First-principles data

1. cubic MnO(100) deposited on orthorhombic Rh2S3(100): r2SCAN+rVV10 with HSE06 band edges valence offset (film less substrate) -0.642 eV, conduction offset (film less substrate) 1.22 eV